Simulation summary

Task: estimate the optB88-vdW//r2SCAN+rVV10 result for the reaction [C6H6N]H* + Ru(EtCp)2 → [C6H6N]Ru(EtCp)* + EtCpH (Ru(EtCp)2 = bis(ethylcyclopentadienyl)ruthenium) at a full inhibitor layer of aniline (bound by aniline → C6H6N* + ½ H2; 4.0 per nm²) on Ru(0001) surface covered by a quarter monolayer of oxygen on hcp sites in a (2×2) pattern (cell footprint 1.76 nm²) (remark: not checked against measurements; from a constrained structure, not a true saddle).
Answer: transition-state energy referenced to the reactants at infinite separation 4.50 eV and surface reaction barrier starting from the adsorbed state 5.35 eV

Q: What does r2SCAN+rVV10 give for the reaction MoCl5 → MoCl4* + Cl* at a full inhibitor layer of FC6H4NH2 (bound by FC6H4NH2 → C6H5NF* + ½ H2; 2.6 per nm²) on bare molybdenum(110) (cell footprint 1.54 nm²) (remark: not checked against measurements; from a constrained structure, not a true saddle; the inhibitors move aside, over an unknown barrier)?
A: The transition-state energy referenced to the reactants at infinite separation is -2.69 eV.

Q: What does optB88-vdW//r2SCAN+rVV10 give for the reaction Mo(cht)(CO)3 → Mo(cht)(CO)2* + CO* (Mo(cht)(CO)3 = tricarbonyl(cycloheptatriene)molybdenum) at a full inhibitor layer of butanal (bound by butanal → C4H7O* + ½ H2; 4.0 per nm²) on bare tungsten(110) (cell footprint 1.48 nm²) (remark: not checked against measurements; the inhibitors move aside, over an unknown barrier)?
A: The reaction energy before product desorption, relative to the separated reactants is -0.33 eV.

Task: estimate the transition-state theory on optB88-vdW//r2SCAN+rVV10 result for bis(hexafluoroacetylacetonato)copper adsorbed on a full inhibitor layer of butanethiol (bound by BuSH → C4H9S* + ½ H2; 6.1 per nm²) on bare copper(111) (cell footprint 1.48 nm²) (remark: not checked against measurements; with estimated vibrations).
Answer: molecular desorption activation energy from the local Arrhenius slope at 250 °C 1.39 eV, log10 of the rate coefficient for molecular desorption in s⁻¹ at 150 °C 2.3, log10 of the rate coefficient for molecular desorption in s⁻¹ at 250 °C 5.4 and log10 of the rate coefficient for molecular desorption in s⁻¹ at 350 °C 7.6

Q: What does transition-state theory on rev-vdW-DF2//r2SCAN+rVV10 give for tricarbonyl(trimethylenemethane)ruthenium adsorbed on a full inhibitor layer of octylphosphonic acid (bound by OctPO3H2 + OH* → PC8H18O3* + H2O; 4.1 per nm²), less one molecule per cell, on amorphous SiO2 with 4.1 OH per nm² (1.45 nm² cell, gas at 10 Pa) (remark: not checked against measurements; one patch of a glass that a learned potential made; the reference layer relaxed to a lower form; the slab has a lower form; with estimated vibrations)?
A: The log10 of the equilibrium fractional coverage by the intact molecule at 250 °C, ignoring reactions is -9.5.

Q: What does optB88-vdW//r2SCAN+rVV10 give for the reaction O-H* + HfCpCl3 → O-Hf(C5H5)Cl2* + HCl (HfCpCl3 = trichloro(cyclopentadienyl)hafnium) at a full inhibitor layer of acetic acid (bound by AcOH + OH* → C2H3O2* + H2O; 6.7 per nm²), less one molecule per cell, on amorphous HfO2 with 6.7 OH per nm² (1.19 nm² cell) (remark: not checked against measurements; a surface atom is drawn up, over an unknown barrier; one patch of a glass that a learned potential made)?
A: The reaction energy before product desorption, relative to the separated reactants is 0.50 eV and the overall energy change of reaction from isolated reactants to isolated products is 0.88 eV.

Q: What does transition-state theory on optB88-vdW//r2SCAN+rVV10 give for trimethylgallium adsorbed on a full inhibitor layer of butanethiol (bound by BuSH → C4H9S* + ½ H2; 5.6 per nm²) on pristine TiN(100) (cell footprint 1.78 nm², gas pressure set to 10 Pa) (remark: not checked against measurements; its electronic state is in doubt; the reference layer relaxed to a lower form; with estimated vibrations)?
A: The log10 of the equilibrium fractional coverage by the intact molecule at 250 °C, ignoring reactions is -8.3.

Q: What does r2SCAN+rVV10 give for the reaction HfCl4 → HfCl3* + Cl* on bare β-Mo2N(001) (cell footprint 1.44 nm²) (remark: r2SCAN+rVV10's magnetism here may be an artefact; the slab has a lower form)?
A: The d$_{TS}$(Hf–Cl) of the bond cleaved in the reaction is 4.32 Å, the TS imaginary frequency (lower bound) is 71 1/cm and the ZPE(TS) − ZPE(separated reactants) is 0.01 eV.

Task: estimate the transition-state theory on HSE06-D3(BJ)//r2SCAN+rVV10 result for the reaction Si-H* + MoO2Cl2 → Si-Cl* + MoHO2Cl on Si(100)-(2×1) with H-Si-Si-H surface dimers (one H per dimer atom) (cell footprint 1.18 nm², gas pressure set to 10 Pa) (remark: r2SCAN+rVV10 missed its lab check on sticking probabilities; a lower, reacted state exists).
Answer: Arrhenius activation energy E$_{a}$ with the adsorbed state as initial state, T = 250 °C 0.93 eV, lg(k/s⁻¹) for the reaction starting from the adsorbed state, 250 °C 3.2, log10(k$_{rev}$/s⁻¹) at 250 °C 7.2 and log10 of the reactive sticking coefficient at 250 °C -8.3

Q: What does r2SCAN+rVV10 give for dicobalt hexacarbonyl tert-butylacetylene adsorbed on amorphous Si$_{3}$N$_{4}$ with surface densities of 4.3 NH$_{2}$ and 4.3 NH per nm² (cell footprint 1.16 nm²) (remark: a lower, reacted state exists; one patch of a glass that a learned potential made; the slab has a lower form)?
A: The closest O···H contact, O of the molecule to H of the surface is 2.30 Å and the sum of the Bader net atomic charges over the adsorbed molecule is -0.04 e.